Simulation summary

Formula  Space group  Method  ⟨dNN⟩ for As [Å]  ⟨dNN⟩ for Sb [Å]
Al₃Ga₂BSb₂As₄  No. 8  r²SCAN  2.346  2.432